Simulation summary

When L12 Ga$_3$Sc (-2.25% isotropic strain within the (111) plane) is calculated with DFT-PBEsol, the DOS within ~0.2 eV of E$_F$ is 0.421 states/eV per atom, the orientationally averaged unscreened plasma frequency is 6.795 eV, the basal-plane Drude plasma energy ħω_p is 6.684 eV, the Drude plasma frequency for light polarized along c is 7.010 eV, the ⟨ρλ⟩ (orientational average) is 9.526 10⁻¹⁶ Ω m² and the in-plane ρ$_0$ × λ (⊥ c) is 10.01 10⁻¹⁶ Ω m².